When an In atom (bonded to 4 O; to 5 O without the defect; 3.78 Å from the defect) at an O vacancy holding one H (charge -1; as H on metal; the missing O was bonded to 1 In, 1 Ga and 2 Zn; nearest metals Ga at 1.7 Å, Zn at 1.9 Å, In at 2.4 Å, Zn at 2.5 Å and Ga at 3.5 Å) in amorphous InGaZnO4 (cooled at 3 K/ps) is calculated with HSE06 on r2SCAN geometries (remark: such values missed their lab check, which had only other elements; a learned potential made the glass; it may ionize in a larger cell; metals trap two of the electrons, and in HSE06 such forms are almost never as stable as charge +1), the quadrupole coupling C_Q of ¹¹⁵In is 200 MHz.